Computed values

At the GGA-PBEsol level, Mo on the Ti site in TiIr3 intermetallic (P63/mmc, No. 194) (1/6 substitution) shows an energy of substitution of 0.78 eV. According to vdW-DF-cx, Au7CuAl2 intermetallic (I4/mmm, No. 139) has a density of states N(E) averaged over approximately EF ± 0.4 eV of 0.308 states/eV per atom. According to SOGGA, the (100) surface of HfGeTe (P4/nmm) (5.8 Å film) (remark: doubtful: it includes the strain energy of another functional's geometry) has a surface energy per unit area of 1.54 J m⁻². According to r2SCAN+SOC, the (11-20) surface of Y2PTe (P63/mmc) (4.1 Å film) (remark: doubtful: it includes the strain energy of another functional's geometry) has a surface energy per unit area of 0.95 J m⁻².